{"compound": "amorphous InGaZnO_x (In/Ga/Zn molar ratio 5/1/3)", "system": "O atom (bonded to 3 In and 1 Zn; 3.52 Å from the defect) at interstitial H (charge +1; as a hydroxyl; nearest metals In at 2.5 Å, In at 2.5 Å, In at 3.0 Å, In at 3.0 Å and In at 3.0 Å)", "method": "r2SCAN", "remark": "not checked against measurements; a learned potential made the glass; without the cell's charged background, about 0.2 eV higher per unit of positive charge; with the core hole its sign may differ", "initial-state contribution to the O 1s binding energy shift from the average over O atoms in the defect-free film [eV]": -0.13, "change in the atom's initial-state O 1s binding energy on introducing the defect [eV]": 0.00}
{"compound": "amorphous In-Ga-Zn oxide (In:Ga:Zn = 1:1:4)", "system": "O atom (bonded to 2 Ga and 2 Zn; 3.32 Å from the defect) at an O vacancy (charge 0; the missing O was bonded to 1 In, 1 Ga and 2 Zn; nearest metals Ga at 1.6 Å, Zn at 1.7 Å, In at 2.4 Å, Zn at 2.6 Å and Zn at 3.3 Å)", "method": "r2SCAN", "remark": "not checked against measurements; a learned potential made the glass; with the core hole its sign may differ", "initial-state contribution to the O 1s binding energy shift from the average over O atoms in the defect-free film [eV]": 0.39, "change in the atom's initial-state O 1s binding energy on introducing the defect [eV]": -0.17}
{"compound": "InGaZnO4 quenched into the amorphous state at 270 K ps⁻¹", "system": "O atom (bonded to 1 In and 2 Ga; 2.62 Å from the defect) at interstitial H (charge -1; as H on metal; nearest metals Ga at 1.6 Å, Zn at 2.5 Å, Zn at 2.8 Å, Ga at 3.1 Å and Ga at 3.2 Å)", "method": "r2SCAN", "remark": "not checked against measurements; a learned potential made the glass; usually not the lowest form at this charge; without the cell's charged background, about 0.2 eV higher per unit of positive charge; with the core hole its sign may differ", "initial-state contribution to the O 1s binding energy shift from the average over O atoms in the defect-free film [eV]": -0.25, "change in the atom's initial-state O 1s binding energy on introducing the defect [eV]": -0.23}
{"compound": "amorphous InZnO_x (In/Zn = 1/2)", "system": "O atom (bonded to 1 In and 3 Zn; 3.02 Å from the defect) at interstitial H (charge -1; as H on metal; nearest metals Zn at 1.6 Å, Zn at 1.8 Å, Zn at 2.3 Å, Zn at 3.1 Å and In at 3.3 Å)", "method": "r2SCAN", "remark": "not checked against measurements; a learned potential made the glass; usually not the lowest form at this charge; includes a lasting rearrangement of the glass; without the cell's charged background, about 0.2 eV higher per unit of positive charge; with the core hole its sign may differ", "initial-state contribution to the O 1s binding energy shift from the average over O atoms in the defect-free film [eV]": -0.45, "change in the atom's initial-state O 1s binding energy on introducing the defect [eV]": -0.07}
{"compound": "amorphous Ga-Zn oxide (Ga:Zn = 5:1)", "system": "O atom (bonded to 3 Ga; 3.74 Å from the defect) at interstitial H (charge -1; as a hydroxyl; nearest metals Ga at 2.3 Å, Zn at 2.8 Å, Ga at 3.0 Å, Ga at 3.1 Å and Ga at 3.1 Å)", "method": "r2SCAN", "remark": "not checked against measurements; a learned potential made the glass; metals trap two of the electrons, and in HSE06 such forms are almost never as stable as charge +1; without the cell's charged background, about 0.2 eV higher per unit of positive charge; with the core hole its sign may differ", "initial-state contribution to the O 1s binding energy shift from the average over O atoms in the defect-free film [eV]": 0.04, "change in the atom's initial-state O 1s binding energy on introducing the defect [eV]": -0.07}
{"compound": "amorphous InGaZnO_x (In/Ga/Zn molar ratio 1/1/2)", "system": "O atom (bonded to 3 Ga; 3.13 Å from the defect) at interstitial H (charge -1; as H on metal; nearest metals Zn at 1.7 Å, In at 1.9 Å, Zn at 2.3 Å, Zn at 2.9 Å and Ga at 3.1 Å)", "method": "r2SCAN", "remark": "not checked against measurements; a learned potential made the glass; usually not the lowest form at this charge; includes a lasting rearrangement of the glass; without the cell's charged background, about 0.2 eV higher per unit of positive charge; with the core hole its sign may differ", "initial-state contribution to the O 1s binding energy shift from the average over O atoms in the defect-free film [eV]": 0.67, "change in the atom's initial-state O 1s binding energy on introducing the defect [eV]": 0.02}
{"compound": "non-crystalline Ga2O3", "system": "O atom (bonded to 3 Ga; 3.01 Å from the defect) at an O vacancy holding one H (charge -1; as H on metal; the missing O was bonded to 3 Ga; nearest metals Ga at 1.6 Å, Ga at 1.6 Å, Ga at 2.1 Å, Ga at 3.3 Å and Ga at 3.4 Å)", "method": "r2SCAN", "remark": "not checked against measurements; a learned potential made the glass; metals trap two of the electrons, and in HSE06 such forms are almost never as stable as charge +1; without the cell's charged background, about 0.2 eV higher per unit of positive charge; with the core hole its sign may differ", "initial-state contribution to the O 1s binding energy shift from the average over O atoms in the defect-free film [eV]": -0.04, "change in the atom's initial-state O 1s binding energy on introducing the defect [eV]": 0.08}
{"compound": "amorphous GaZnO_x (Ga/Zn = 1/2)", "system": "O atom (bonded to 1 Ga and 3 Zn; 3.16 Å from the defect) at interstitial H (charge -1; as H on metal; nearest metals Zn at 1.6 Å, Zn at 1.8 Å, Zn at 2.8 Å, Zn at 3.2 Å and Ga at 3.3 Å)", "method": "r2SCAN", "remark": "not checked against measurements; a learned potential made the glass; usually not the lowest form at this charge; includes a lasting rearrangement of the glass; without the cell's charged background, about 0.2 eV higher per unit of positive charge; with the core hole its sign may differ", "initial-state contribution to the O 1s binding energy shift from the average over O atoms in the defect-free film [eV]": 0.44, "change in the atom's initial-state O 1s binding energy on introducing the defect [eV]": -0.11}
{"compound": "amorphous InGaZnO_x (In/Ga/Zn molar ratio 1/2/1)", "system": "O atom (bonded to 1 In and 2 Ga; 3.09 Å from the defect) at an O vacancy (charge +2; the missing O was bonded to 1 In and 2 Ga; nearest metals Ga at 2.0 Å, In at 2.4 Å, Ga at 2.6 Å, Zn at 2.6 Å and In at 3.2 Å)", "method": "r2SCAN", "remark": "not checked against measurements; a learned potential made the glass; includes a lasting rearrangement of the glass; without the cell's charged background, about 0.2 eV higher per unit of positive charge; with the core hole its sign may differ", "initial-state contribution to the O 1s binding energy shift from the average over O atoms in the defect-free film [eV]": 0.17, "change in the atom's initial-state O 1s binding energy on introducing the defect [eV]": -0.19}
{"compound": "amorphous InZnO_x (In/Zn = 5/1)", "system": "O atom (bonded to 4 In; 2.85 Å from the defect) at an O vacancy (charge 0; the missing O was bonded to 3 In and 1 Zn; nearest metals In at 1.8 Å, Zn at 2.4 Å, In at 2.6 Å, In at 2.7 Å and In at 3.0 Å)", "method": "r2SCAN", "remark": "not checked against measurements; a learned potential made the glass; it may ionize in a larger cell; with the core hole its sign may differ", "initial-state contribution to the O 1s binding energy shift from the average over O atoms in the defect-free film [eV]": 0.40, "change in the atom's initial-state O 1s binding energy on introducing the defect [eV]": 0.18}
{"compound": "amorphous In-Zn oxide (In:Zn = 1:1)", "system": "O atom (bonded to 4 In; 2.99 Å from the defect) at an O vacancy holding two H (charge 0; as two H on metals; the missing O was bonded to 4 In; nearest metals In at 2.1 Å, In at 2.1 Å, In at 2.3 Å, In at 2.5 Å and In at 3.5 Å)", "method": "r2SCAN", "remark": "not checked against measurements; a learned potential made the glass; includes a lasting rearrangement of the glass; with the core hole its sign may differ", "initial-state contribution to the O 1s binding energy shift from the average over O atoms in the defect-free film [eV]": 0.42, "change in the atom's initial-state O 1s binding energy on introducing the defect [eV]": 0.20}
{"compound": "amorphous In-Ga oxide (In:Ga = 2:1)", "system": "O atom (bonded to 3 In; 3.74 Å from the defect) at interstitial H (charge -1; as a hydroxyl; nearest metals Ga at 2.3 Å, In at 2.6 Å, Ga at 2.7 Å, In at 3.0 Å and Ga at 3.5 Å)", "method": "r2SCAN", "remark": "not checked against measurements; a learned potential made the glass; it may ionize in a larger cell; metals trap two of the electrons, and in HSE06 such forms are almost never as stable as charge +1; includes a lasting rearrangement of the glass; without the cell's charged background, about 0.2 eV higher per unit of positive charge; with the core hole its sign may differ", "initial-state contribution to the O 1s binding energy shift from the average over O atoms in the defect-free film [eV]": -0.57, "change in the atom's initial-state O 1s binding energy on introducing the defect [eV]": -0.53}
{"compound": "amorphous In-Zn oxide (In:Zn = 1:5)", "system": "O atom (bonded to 2 In and 2 Zn; 3.95 Å from the defect) at interstitial H (charge -1; as a hydroxyl; nearest metals In at 2.3 Å, Zn at 2.4 Å, Zn at 2.5 Å, Zn at 2.5 Å and Zn at 2.6 Å)", "method": "r2SCAN", "remark": "not checked against measurements; a learned potential made the glass; metals trap two of the electrons, and in HSE06 such forms are almost never as stable as charge +1; without the cell's charged background, about 0.2 eV higher per unit of positive charge; with the core hole its sign may differ", "initial-state contribution to the O 1s binding energy shift from the average over O atoms in the defect-free film [eV]": 0.11, "change in the atom's initial-state O 1s binding energy on introducing the defect [eV]": -0.89}
{"compound": "amorphous InGaO_x (In/Ga = 1/1)", "system": "O atom (bonded to 3 In; 3.67 Å from the defect) at interstitial H (charge -1; as a hydroxyl; nearest metals Ga at 2.4 Å, Ga at 2.5 Å, In at 2.7 Å, In at 2.7 Å and Ga at 2.7 Å)", "method": "r2SCAN", "remark": "not checked against measurements; a learned potential made the glass; metals trap two of the electrons, and in HSE06 such forms are almost never as stable as charge +1; includes a lasting rearrangement of the glass; without the cell's charged background, about 0.2 eV higher per unit of positive charge; with the core hole its sign may differ", "initial-state contribution to the O 1s binding energy shift from the average over O atoms in the defect-free film [eV]": -0.50, "change in the atom's initial-state O 1s binding energy on introducing the defect [eV]": -0.24}
{"compound": "amorphous InGaZnO_x (In/Ga/Zn molar ratio 3/1/1)", "system": "O atom (bonded to 2 In, 1 Ga and 1 Zn; 3.80 Å from the defect) at interstitial H (charge -1; as H on metal; nearest metals In at 1.7 Å, In at 2.1 Å, In at 3.1 Å, In at 3.5 Å and Ga at 4.0 Å)", "method": "r2SCAN", "remark": "not checked against measurements; a learned potential made the glass; usually not the lowest form at this charge; includes a lasting rearrangement of the glass; without the cell's charged background, about 0.2 eV higher per unit of positive charge; with the core hole its sign may differ", "initial-state contribution to the O 1s binding energy shift from the average over O atoms in the defect-free film [eV]": -0.48, "change in the atom's initial-state O 1s binding energy on introducing the defect [eV]": 0.10}
{"compound": "amorphous In-Ga-Zn oxide (In:Ga:Zn = 2:1:2)", "system": "O atom (bonded to 2 Ga and 1 Zn; 2.61 Å from the defect) at interstitial H (charge +1; as a hydroxyl; nearest metals Ga at 2.3 Å, Zn at 2.4 Å, Ga at 2.5 Å, Ga at 2.9 Å and In at 3.3 Å)", "method": "r2SCAN", "remark": "not checked against measurements; a learned potential made the glass; includes a lasting rearrangement of the glass; without the cell's charged background, about 0.2 eV higher per unit of positive charge; with the core hole its sign may differ", "initial-state contribution to the O 1s binding energy shift from the average over O atoms in the defect-free film [eV]": 0.01, "change in the atom's initial-state O 1s binding energy on introducing the defect [eV]": -0.09}
{"compound": "amorphous InGaZnO_x (In/Ga/Zn molar ratio 4/2/3)", "system": "O atom (bonded to 2 In, 1 Ga and 1 Zn; 2.72 Å from the defect) at an O vacancy holding two H (charge 0; as two H on metals; the missing O was bonded to 3 In and 1 Zn; nearest metals Zn at 2.1 Å, In at 2.2 Å, In at 2.3 Å, In at 2.5 Å and Zn at 3.1 Å)", "method": "r2SCAN", "remark": "not checked against measurements; a learned potential made the glass; with the core hole its sign may differ", "initial-state contribution to the O 1s binding energy shift from the average over O atoms in the defect-free film [eV]": 0.05, "change in the atom's initial-state O 1s binding energy on introducing the defect [eV]": 0.16}
{"compound": "amorphous InZnO_x (In/Zn = 1/3)", "system": "O atom (bonded to 1 In and 3 Zn; 3.42 Å from the defect) at an O vacancy (charge +2; the missing O was bonded to 2 In and 2 Zn; nearest metals In at 2.2 Å, Zn at 2.5 Å, Zn at 2.5 Å, In at 2.7 Å and In at 3.2 Å)", "method": "r2SCAN", "remark": "not checked against measurements; a learned potential made the glass; without the cell's charged background, about 0.2 eV higher per unit of positive charge; with the core hole its sign may differ", "initial-state contribution to the O 1s binding energy shift from the average over O atoms in the defect-free film [eV]": 0.02, "change in the atom's initial-state O 1s binding energy on introducing the defect [eV]": 0.22}
{"compound": "amorphous In-Ga-Zn oxide (In:Ga:Zn = 1:3:2)", "system": "O atom (bonded to 2 In and 1 Ga; 2.20 Å from the defect) at interstitial H (charge -1; as a hydroxyl; nearest metals Ga at 2.4 Å, Zn at 2.7 Å, Ga at 2.9 Å, In at 3.1 Å and In at 3.2 Å)", "method": "r2SCAN", "remark": "not checked against measurements; a learned potential made the glass; metals trap two of the electrons, and in HSE06 such forms are almost never as stable as charge +1; includes a lasting rearrangement of the glass; without the cell's charged background, about 0.2 eV higher per unit of positive charge; with the core hole its sign may differ", "initial-state contribution to the O 1s binding energy shift from the average over O atoms in the defect-free film [eV]": 0.23, "change in the atom's initial-state O 1s binding energy on introducing the defect [eV]": 0.17}
{"compound": "amorphous In-Ga oxide (In:Ga = 3:1)", "system": "O atom (bonded to 3 In and 1 Ga; 3.50 Å from the defect) at an O vacancy holding one H (charge +1; as H on metal; the missing O was bonded to 1 In and 2 Ga; nearest metals Ga at 2.1 Å, In at 2.3 Å, Ga at 2.7 Å, Ga at 3.3 Å and In at 3.5 Å)", "method": "r2SCAN", "remark": "not checked against measurements; a learned potential made the glass; without the cell's charged background, about 0.2 eV higher per unit of positive charge; with the core hole its sign may differ", "initial-state contribution to the O 1s binding energy shift from the average over O atoms in the defect-free film [eV]": 0.24, "change in the atom's initial-state O 1s binding energy on introducing the defect [eV]": -0.01}
{"compound": "amorphous InGaZnO_x (In/Ga/Zn molar ratio 2/1/1)", "system": "O atom (bonded to 1 In, 1 Ga and 1 Zn; 3.75 Å from the defect) at an O vacancy (charge +2; the missing O was bonded to 2 In, 1 Ga and 1 Zn; nearest metals In at 2.1 Å, Zn at 2.4 Å, Ga at 2.4 Å, In at 2.7 Å and In at 3.5 Å)", "method": "r2SCAN", "remark": "not checked against measurements; a learned potential made the glass; the structure isn't a minimum in HSE06; without the cell's charged background, about 0.2 eV higher per unit of positive charge; with the core hole its sign may differ", "initial-state contribution to the O 1s binding energy shift from the average over O atoms in the defect-free film [eV]": 0.01, "change in the atom's initial-state O 1s binding energy on introducing the defect [eV]": -0.05}
{"compound": "amorphous InGaZnO_x (In/Ga/Zn molar ratio 2/2/1)", "system": "O atom (bonded to 2 In and 1 Ga; 3.69 Å from the defect) at interstitial H (charge -1; as a hydroxyl; nearest metals Ga at 2.4 Å, Zn at 2.6 Å, Zn at 2.6 Å, In at 2.8 Å and Ga at 2.9 Å)", "method": "r2SCAN", "remark": "not checked against measurements; a learned potential made the glass; it may ionize in a larger cell; metals trap two of the electrons, and in HSE06 such forms are almost never as stable as charge +1; without the cell's charged background, about 0.2 eV higher per unit of positive charge; with the core hole its sign may differ", "initial-state contribution to the O 1s binding energy shift from the average over O atoms in the defect-free film [eV]": -0.86, "change in the atom's initial-state O 1s binding energy on introducing the defect [eV]": -0.02}
{"compound": "amorphous Ga-Zn oxide (Ga:Zn = 1:5)", "system": "O atom (bonded to 1 Ga and 3 Zn; 3.27 Å from the defect) at an O vacancy holding two H (charge 0; as two H on metals; the missing O was bonded to 2 Ga and 1 Zn; nearest metals Ga at 1.7 Å, Zn at 1.9 Å, Ga at 2.9 Å, Zn at 3.4 Å and Zn at 3.6 Å)", "method": "r2SCAN", "remark": "not checked against measurements; a learned potential made the glass; includes a lasting rearrangement of the glass; with the core hole its sign may differ", "initial-state contribution to the O 1s binding energy shift from the average over O atoms in the defect-free film [eV]": 0.52, "change in the atom's initial-state O 1s binding energy on introducing the defect [eV]": 0.07}
{"compound": "amorphous InZnO_x (In/Zn = 2/1)", "system": "O atom (bonded to 3 In and 1 Zn; 3.73 Å from the defect) at interstitial H (charge +1; as a hydroxyl; nearest metals Zn at 2.7 Å, In at 2.7 Å, In at 2.9 Å, Zn at 3.0 Å and In at 3.2 Å)", "method": "r2SCAN", "remark": "not checked against measurements; a learned potential made the glass; without the cell's charged background, about 0.2 eV higher per unit of positive charge; with the core hole its sign may differ", "initial-state contribution to the O 1s binding energy shift from the average over O atoms in the defect-free film [eV]": 0.35, "change in the atom's initial-state O 1s binding energy on introducing the defect [eV]": -0.36}
{"compound": "amorphous InGaZnO_x (In/Ga/Zn molar ratio 10/1/1)", "system": "O atom (neighbours Ga at 1.87 Å (which has 4 O), In at 2.11 Å (4 O), In at 2.15 Å (5 O); 2.5 Å from the defect) at an O vacancy (charge 0; the missing O was bonded to 3 In; nearest metals In at 1.8 Å, In at 2.3 Å, In at 2.3 Å, In at 3.1 Å and In at 3.6 Å)", "method": "r2SCAN", "remark": "not checked against measurements; a learned potential made the glass; it may ionize in a larger cell; with the core hole its sign may differ", "initial-state contribution to the O 1s binding energy shift from the average over O atoms in the defect-free film [eV]": 0.45, "change in the atom's initial-state O 1s binding energy on introducing the defect [eV]": 0.27}
{"compound": "amorphous GaZnO_x (Ga/Zn = 2/1)", "system": "O atom (bonded to 2 Ga and 1 Zn; 2.93 Å from the defect) at interstitial H (charge -1; as H on metal; nearest metals Zn at 1.7 Å, Zn at 1.8 Å, Zn at 1.9 Å, Ga at 3.1 Å and Ga at 3.5 Å)", "method": "r2SCAN", "remark": "not checked against measurements; a learned potential made the glass; usually not the lowest form at this charge; includes a lasting rearrangement of the glass; without the cell's charged background, about 0.2 eV higher per unit of positive charge; with the core hole its sign may differ", "initial-state contribution to the O 1s binding energy shift from the average over O atoms in the defect-free film [eV]": -0.43, "change in the atom's initial-state O 1s binding energy on introducing the defect [eV]": 0.05}
{"compound": "amorphous InGaZnO_x (In/Ga/Zn molar ratio 1/4/1)", "system": "O atom (bonded to 3 Ga; 2.99 Å from the defect) at an O vacancy holding two H (charge +2; as one H on metal and a hydroxyl; the missing O was bonded to 3 Ga; nearest metals Ga at 1.8 Å, Ga at 2.4 Å, Ga at 2.8 Å, Ga at 2.9 Å and Ga at 3.1 Å)", "method": "r2SCAN", "remark": "not checked against measurements; a learned potential made the glass; without the cell's charged background, about 0.2 eV higher per unit of positive charge; with the core hole its sign may differ", "initial-state contribution to the O 1s binding energy shift from the average over O atoms in the defect-free film [eV]": 0.04, "change in the atom's initial-state O 1s binding energy on introducing the defect [eV]": -0.11}
{"compound": "amorphous In-Ga-Zn oxide (In:Ga:Zn = 2:1:3)", "system": "O atom (bonded to 2 In, 1 Ga and 1 Zn; 3.63 Å from the defect) at an O vacancy holding one H (charge -1; as H on metal; the missing O was bonded to 2 In and 2 Zn; nearest metals Zn at 1.9 Å, In at 1.9 Å, Zn at 2.3 Å, In at 2.6 Å and Zn at 3.7 Å)", "method": "r2SCAN", "remark": "not checked against measurements; a learned potential made the glass; it may ionize in a larger cell; metals trap two of the electrons, and in HSE06 such forms are almost never as stable as charge +1; without the cell's charged background, about 0.2 eV higher per unit of positive charge; with the core hole its sign may differ", "initial-state contribution to the O 1s binding energy shift from the average over O atoms in the defect-free film [eV]": 0.01, "change in the atom's initial-state O 1s binding energy on introducing the defect [eV]": -0.03}
{"compound": "amorphous InGaZnO_x (In/Ga/Zn molar ratio 4/1/1)", "system": "O atom (neighbours Ga at 1.96 Å (which has 4 O), In at 2.11 Å (5 O), In at 2.16 Å (5 O), In at 2.65 Å (6 O); 1.96 Å from the defect) at an O vacancy (charge +2; the missing O was bonded to 3 In and 1 Ga; nearest metals In at 2.2 Å, In at 2.3 Å, In at 2.4 Å, Ga at 2.4 Å and In at 3.1 Å)", "method": "r2SCAN", "remark": "not checked against measurements; a learned potential made the glass; without the cell's charged background, about 0.2 eV higher per unit of positive charge; with the core hole its sign may differ", "initial-state contribution to the O 1s binding energy shift from the average over O atoms in the defect-free film [eV]": 0.89, "change in the atom's initial-state O 1s binding energy on introducing the defect [eV]": 1.13}
{"compound": "non-crystalline In2O3", "system": "O atom (bonded to 3 In; 2.34 Å from the defect) at interstitial H (charge +1; as a hydroxyl; nearest metals In at 2.5 Å, In at 2.5 Å, In at 2.6 Å, In at 2.7 Å and In at 2.8 Å)", "method": "r2SCAN", "remark": "not checked against measurements; a learned potential made the glass; without the cell's charged background, about 0.2 eV higher per unit of positive charge; with the core hole its sign may differ", "initial-state contribution to the O 1s binding energy shift from the average over O atoms in the defect-free film [eV]": -0.23, "change in the atom's initial-state O 1s binding energy on introducing the defect [eV]": 0.06}
{"compound": "amorphous InGaO_x (In/Ga = 1/2)", "system": "O atom (bonded to 1 In and 3 Ga; 3.04 Å from the defect) at an O vacancy (charge 0; the missing O was bonded to 1 In and 3 Ga; nearest metals In at 1.8 Å, Ga at 1.9 Å, Ga at 2.3 Å, Ga at 2.3 Å and Ga at 3.2 Å)", "method": "r2SCAN", "remark": "not checked against measurements; a learned potential made the glass; with the core hole its sign may differ", "initial-state contribution to the O 1s binding energy shift from the average over O atoms in the defect-free film [eV]": -0.08, "change in the atom's initial-state O 1s binding energy on introducing the defect [eV]": 0.01}